At the HSE06 hybrid DFT level, the N-N pair (N_O–N_O) in ZrSiO₄ (I4₁/amd) (charge -1, spin 1/2, about C1 symmetry, nucleus: N with 1 Si at 1.71 Å and 2 Zr at 2.16 to 2.26 Å, part of the defect and with the most spin) (remark: this charge is never the stable one) shows a p-orbital spin population in the atom's PAW sphere of 0.493 electrons.
At the HSE06 hybrid DFT level, a Hg-on-Al substitution in alpha-Al₂O₃ (R3̄c) (charge 0, spin 1/2, about C1 symmetry, nucleus: O with 3 Al at 1.80 to 1.92 Å and 1 Hg at 2.09 Å, 2.83 Å from the atom with the most spin) shows a p-orbital spin population in the atom's PAW sphere of 0.033 electrons.
According to HSE06 hybrid DFT, a Bi-on-Si substitution in quartz (SiO₂) (P3₂21) (charge 0, spin 1/2, about C1 symmetry, nucleus: O with 1 Si at 1.61 Å and 1 Bi at 2.02 Å, 3.38 Å from the atom with the most spin) has a p-orbital spin population in the atom's PAW sphere of 0.090 electrons.
At the HSE06 hybrid DFT level, C on N's site next to a vacancy of N in h-BN (P63/mmc) (at the measured lattice, charge +1, spin 1/2, about Cs symmetry, nucleus: N with 3 B at 1.41 to 1.49 Å, 2.5 Å from the atom with the most spin) shows a p-orbital spin population in the atom's PAW sphere of 0.040 electrons.
At the HSE06 hybrid DFT level, the Li-H pair (Li_Ga–Hᵢ) in wurtzite GaN (P6₃mc) (charge 0, spin 1/2, about Cs symmetry, nucleus: N with 4 Ga at 1.94 to 1.96 Å, 3.0 Å from the atom with the most spin, mean of 2 alike) shows a p-orbital spin population in the atom's PAW sphere of 0.037 electrons.
According to HSE06 hybrid DFT, Ga on Mg's site next to Ga on Mg's site in MgO (Fm-3m) (charge +1, spin 1/2, about C2v symmetry, nucleus: O with 1 Ga at 2.03 Å and 5 Mg at 2.12 to 2.20 Å, 3.67 Å from the atom with the most spin, mean of 2 alike) (remark: this charge is never the stable one) has a p-orbital spin population in the atom's PAW sphere of 0.001 electrons.
According to HSE06 hybrid DFT, the C-Mg pair (C_Si–Mg_Si) in beta-Si₃N₄ (P6₃/m) (charge -1, spin 1/2, about C1 symmetry, nucleus: N with 2 Si at 1.70 Å, with the most spin) has a p-orbital spin population in the atom's PAW sphere of 0.435 electrons.
According to HSE06 hybrid DFT, the In-vacancy pair (In_Ga–V_O) in monoclinic Ga₂O₃ (charge +1, spin 1/2, on the Ga site with 4 O at a mean 1.84 Å and the O site with 3 Ga at a mean 1.91 Å, about Cs symmetry, nucleus: O with 3 Ga at 1.85 to 1.90 Å, 3.37 Å from the atom with the most spin, mean of 2 alike) (remark: this charge is never the stable one) has a p-orbital spin population in the atom's PAW sphere of 0.013 electrons.